Calculated properties

Formula  System  Functional  Remark  Result
H2O2 adsorbed on bare α-quartz SiO2(0001), closed by siloxane bridges  coverage 0.70 per nm², intact  r2SCAN+rVV10  not checked against measurements  ΔE_ads (negative means binding) -0.30 eV
HCl adsorbed on hydroxylated α-Al2O3(0001), with 5.1 terminal OH and 5.1 bridging OH per nm²  non-dissociative adsorption, θ = 0.73 nm⁻²  r2SCAN+rVV10  not checked against measurements; at best metastable, as a reacted form is lower in r2SCAN+rVV10  ΔE_ads (negative means binding) -0.23 eV
Ir(EtCp)(cod) adsorbed on Ir(111) precovered with 5.6 NH per nm²  1.61 nm² cell, cod: 1,5-cyclooctadiene  rev-vdW-DF2  this method missed its lab check on clean surfaces; the layer has a lower arrangement that the search missed; the search may have missed a lower arrangement of the layer  binding energy to the surface (negative if bound) -1.13 eV
Ti(C5Me5)(OMe)3 adsorbed on bare Cu(111)  coverage 0.67 per nm², intact  rev-vdW-DF2  the same calculation in r2SCAN+rVV10 missed its lab check  ΔE_ads (negative means binding) -1.05 eV
Si(CH3)3(OC(CH3)(CHC(CH3)(O))) adsorbed on Ru(0001)  -  rev-vdW-DF2  this method missed its lab check  binding energy to the surface (negative if bound) -2.55 eV; formation energy (gas-phase reference states: CH4, H2O, SiH4, H2) 3.16 eV
PF3 on O-precovered Rh(111) (6.0 O/nm²)  cell cross-section 1.01 nm^2  RPBE//rev-vdW-DF2  the same calculation in rev-vdW-DF2 missed its lab check on clean surfaces  binding energy to the surface (negative if bound) -0.97 eV; ΔE_ads relative to the clean surface (positive = weaker adsorption) 0.23 eV
InMe3 adsorbed on hydroxylated monoclinic HfO2(001), with 7.6 bridging OH per nm²  non-dissociative adsorption, θ = 0.95 nm⁻²  RPBE-D3//r2SCAN+rVV10  not checked against measurements  ΔE_ads (negative means binding) -0.87 eV
MoOCl4 on H-precovered Mo(321) (10.8 H/nm²)  cell cross-section 1.11 nm^2  r2SCAN+rVV10//rev-vdW-DF2  the same calculation in rev-vdW-DF2 missed its lab check on clean surfaces; it may split as it lands  binding energy to the surface (negative if bound) -5.81 eV; ΔE_ads relative to the clean surface (positive = weaker adsorption) 1.79 eV
WO2Br/W(110)  -  r2SCAN+rVV10//rev-vdW-DF2  the same calculation in rev-vdW-DF2 missed its lab check  binding energy to the surface (negative if bound) -5.82 eV; formation energy w.r.t. W(s) + HBr(g) + H2O(g) + H2(g) -3.87 eV
SiH4 on β-Si3N4(10-10) with surface coverages of 4.5 NH2/nm² and 4.5 NH/nm²  non-dissociative adsorption, θ = 0.76 nm⁻²  ωB97M-V//r2SCAN+rVV10  not checked against measurements  ΔE_ads (negative means binding) -0.33 eV
Si(OEt)4 adsorbed on Si(111), with one CH3 on each top Si atom  non-dissociative adsorption, θ = 0.87 nm⁻²  RPBE-D3//r2SCAN+rVV10  not checked against measurements  ΔE_ads (negative means binding) -0.58 eV
MoOCl2 adsorbed on Si-terminated hexagonal MoSi2(10-11)  -  optB88-vdW//rev-vdW-DF2  the same calculation in rev-vdW-DF2 missed its lab check  binding energy to the surface (negative if bound) -4.33 eV; formation energy w.r.t. Mo(s) + HCl(g) + H2O(g) + H2(g) -3.56 eV